Calculated properties

crystal & space group & system & theory & remark & result & experimental value \\
\hline
monoclinic ordered W0.5Mo0.5N & #9 & -3% biaxial strain parallel to (001) & r²SCAN & - & lattice constant a 5.566 Å; lattice constant b 9.737 Å; lattice constant c 5.787 Å; density 13.04 g/cm³; mean distance to the nearest neighbour 2.143 Å; shortest distance from N to its first shell of neighbours 2.130 Å & - \\
hexagonal Hf3Si3N8 & #174 & - & GGA-PBE & doubtful & lattice constant a 8.388 Å; mean distance from the Hf site to its 4 nearest neighbours 2.036 Å & - \\
Ba2MnVSb4 & I-4m2 & +1.5% biaxial strain in the (001) plane & GGA-PBEsol & not the ground state & lattice constant a 4.411 Å; lattice constant c 23.78 Å; density 6.228 g/cm³; mean distance to the nearest neighbour 2.983 Å; shortest distance from Ba to its first shell of neighbours 3.498 Å; longest distance from Ba to its first shell of neighbours 3.574 Å & - \\
MAX-phase GaV2N & - & - & GGA-PBE & - & lattice constant a 2.924 Å; lattice constant c 12.77 Å; density 6.522 g/cm³; mean distance to the nearest neighbour 2.178 Å; shortest distance from N to its first shell of neighbours 2.001 Å; longest distance from N to its first shell of neighbours 2.001 Å & c = 12.93 Å (Cr2AlC type) \\